Calculated properties

transition-state theory on PBE0-D3(BJ) gives the gas-phase reaction TeH(NHtBu) → Te + tBuNH2 (remark: not checked against measurements; the products need a change of spin) a log10(k∞/s⁻¹) at 200 °C of -2.1, a log10(k∞/s⁻¹) at 300 °C of 0.5 and a log10(k∞/s⁻¹) at 400 °C of 2.4. transition-state theory on ωB97M-V//PBE0-D3(BJ) gives the gas-phase reaction BiH2(NEtMe) → BiH + HNEtMe (remark: not checked against measurements; the products need a change of spin) a log10(k∞/s⁻¹) at 200 °C of -2.4, a log10(k∞/s⁻¹) at 300 °C of 0.3 and a log10(k∞/s⁻¹) at 400 °C of 2.3. transition-state theory on r2SCAN-D4//PBE0-D3(BJ) gives the gas-phase reaction Mo(OEt)6 → MoH(OEt)5 + MeCHO (remark: not checked against measurements) a log10(k∞/s⁻¹) at 200 °C of -7.5, a log10(k∞/s⁻¹) at 300 °C of -3.8 and a log10(k∞/s⁻¹) at 400 °C of -1.2. transition-state theory on ωB97M-V//PBE0-D3(BJ) gives the gas-phase reaction SiH3(NEt2) → SiH4 + EtN=CHMe (remark: not checked against measurements) a log10(k∞/s⁻¹) at 200 °C of -20.1, a log10(k∞/s⁻¹) at 300 °C of -14.2 and a log10(k∞/s⁻¹) at 400 °C of -10.1.